{"compound": "CaAl2Se4", "space_group": "R-3m", "method": "DFT-r2SCAN", "rigidity modulus [GPa]": 15, "elastic modulus (E) [GPa]": 37}
{"compound": "ZrNbMoS5", "space_group": "P1", "method": "r²SCAN+rVV10", "ρ [g/cc]": 4.87, "energy relative to the most stable decomposition products [meV/atom]": 8, "cohesive energy per atom [eV atom⁻¹]": 5.65, "Fermi-level density of states [per eV per atom]": 0.02}
{"compound": "Zr3TaWN3", "space_group": "P4/nmm", "method": "DFT-r2SCAN", "magnetic moment per atom [Bohr magnetons per atom]": 0.0}
{"compound": "ZrSnW2N6", "space_group": "P-3", "method": "r²SCAN+rVV10", "ρ [g/cc]": 7.13, "energy relative to the most stable decomposition products [meV/atom]": 119, "cohesive energy per atom [eV atom⁻¹]": 6.14, "Fermi-level density of states [per eV per atom]": 0.20}
{"compound": "Sr6ZrTi3Tc2O18", "space_group": "C2/m", "method": "LDA+U", "turn angle per unit length of the magnetic spiral by the generalized Bloch theorem (GBT) [° per nm]": 182}
{"compound": "Mn2Sn", "space_group": "P4/nmm", "method": "r²SCAN+rVV10", "max. atomic moment [Bohr magnetons]": 3.94, "saturation magnetic polarisation J_s [T]": 0.00, "spin polarization ratio at the Fermi energy (absolute value) [%]": 0.00, "FM stabilisation energy against the most favourable competing order [meV per magnetic atom]": -39.5, "observed": "Mn2Sn (P63/mmc): saturation magnetisation = 0.59 T (at liquid air temperature)"}
{"compound": "CuIrO2", "space_group": "Cm", "system": "NSP calculation", "method": "DFT-r2SCAN", "ρ [g/cc]": 10.53, "cohesive energy per atom [eV atom⁻¹]": 4.79, "Fermi-level density of states [per eV per atom]": 0.557}
{"compound": "Mg2GeO4", "space_group": "Fd-3m", "method": "DFT-r2SCAN", "magnetic moment per atom [Bohr magnetons per atom]": 0.0}
{"compound": "HfMoCo4ZnAl", "space_group": "P4/mmm", "method": "DFT-r2SCAN", "ρ [g/cc]": 9.52, "energy relative to the most stable decomposition products [meV/atom]": 18, "cohesive energy per atom [eV atom⁻¹]": 4.77, "Fermi-level density of states [per eV per atom]": 0.25}
{"compound": "Pd2Te", "space_group": "Pnma", "system": "(011) surface", "method": "DFT-r2SCAN", "E_surf [J/m^2]": 0.5}
{"compound": "MnFe2Ir", "space_group": "Amm2", "method": "DFT-r2SCAN", "rigidity modulus [GPa]": 96, "elastic modulus (E) [GPa]": 247}
{"compound": "orthorhombic BeSiN2", "space_group": "Pna21", "method": "DFT-r2SCAN", "ρ [g/cc]": 3.24, "cohesive energy per atom [eV atom⁻¹]": 5.91, "observed": "density = 3.24 g/cm³ (298 K, X-ray)"}
{"compound": "Ba4As2Te", "space_group": "I-42d", "method": "r²SCAN+rVV10", "B_0 [GPa]": 33}
{"compound": "Mg2Hf3Ta2N8H2", "space_group": "R-3m", "method": "DFT-r2SCAN", "energy relative to the most stable decomposition products [meV/atom]": 37}
{"compound": "LiVSiO4", "space_group": "Cmcm", "method": "DFT-HSE06", "calculated band gap [eV]": 3.4}
{"compound": "KSrTiRuO6", "space_group": "F-43m", "method": "DFT-r2SCAN", "ρ [g/cc]": 5.20, "cohesive energy per atom [eV atom⁻¹]": 5.50, "Fermi-level density of states [per eV per atom]": 0.046}
{"compound": "Li5Nb6O18", "space_group": "P1", "method": "DFT-r2SCAN", "net magnetization per magnetic atom after relaxation of the spin directions [Bohr magnetons]": 1.00}
{"compound": "Ca2TiO4", "space_group": "Pbam", "method": "DFT-r2SCAN", "B_0 [GPa]": 143}
{"compound": "LaCo4B4", "space_group": "P4_2/n", "system": "(310) surface, NSP calculation", "method": "DFT-r2SCAN", "E_surf [J/m^2]": 1.8}
{"compound": "Au3IrOF4", "space_group": "Cmmm", "method": "DFT-r2SCAN", "E_f [eV atom⁻¹]": -0.8}
{"compound": "InCrBr7", "space_group": "P-1", "method": "r²SCAN+U+rVV10", "atomic volume [Å³ per atom]": 32}
{"compound": "Sc6Mn3Ni7Ga2", "space_group": "C2/m", "method": "DFT-r2SCAN", "atomic volume [Å³ per atom]": 15}
{"compound": "SrNbVO6", "space_group": "Pna2_1", "method": "DFT-r2SCAN", "magnetic moment per atom [Bohr magnetons per atom]": 0.0}
{"compound": "Zn3Bi2", "space_group": "P4_2/nmc", "system": "NSP calculation", "method": "r²SCAN+rVV10", "ρ [g/cc]": 7.78, "cohesive energy per atom [eV atom⁻¹]": 1.85, "Fermi-level density of states [per eV per atom]": 0.097}
{"compound": "BiIr2O7", "space_group": "Imma", "method": "r²SCAN+rVV10", "max. atomic moment [Bohr magnetons]": 0.46, "saturation magnetic polarisation J_s [T]": 0.06, "spin polarization ratio at the Fermi energy (absolute value) [%]": 37, "FM stabilisation energy against the most favourable competing order [meV per magnetic atom]": -30}
{"compound": "Mg2Mn2GeSi", "space_group": "P4mm", "method": "DFT-r2SCAN", "rigidity modulus [GPa]": 47, "elastic modulus (E) [GPa]": 115}
{"compound": "CrFe3Al8", "space_group": "P4_2/mnm", "method": "DFT-r2SCAN", "remark": "the magnetic order is undecided", "magnetic moment per atom [Bohr magnetons per atom]": 0.1}
{"compound": "Pt2SnVSe6", "space_group": "Pm", "method": "r²SCAN+rVV10", "energy relative to the most stable decomposition products [meV/atom]": 58, "cohesive energy per atom [eV atom⁻¹]": 4.25, "Fermi-level density of states [per eV per atom]": 0.26}
{"compound": "CdZnGeO3", "space_group": "P2_1/c", "method": "DFT-r2SCAN", "E_f [eV atom⁻¹]": -1.4}
{"compound": "YHfRuO6", "space_group": "P-31c", "method": "DFT-PBEsol", "E_f [eV atom⁻¹]": -2.5}
{"compound": "MgB12H9", "space_group": "Cm", "system": "(001) surface", "method": "DFT-r2SCAN", "remark": "may be polar", "E_surf [J/m^2]": 0.5}
{"compound": "ZrNbSi2", "space_group": "Amm2", "method": "DFT-r2SCAN", "magnetic moment per atom [Bohr magnetons per atom]": 0.0}